DFT results

r²SCAN gives RbBeSb (space group No. 187) a mean atomic volume of 29.9 Å^3/atom. PBEsol predicts that Sc3SeS (space group No. 10) (remark: without LO-TO splitting) has a highest phonon wavenumber at q = 0 (without LO–TO splitting) of 325 cm⁻¹. MACE-MPA-0 (machine-learned potential) gives NbPd2Zn (space group No. 139) a formation energy of -0.35 eV per atom. r²SCAN gives SnGeSi2O8 (space group P2/m) a formation energy of -2.30 eV per atom.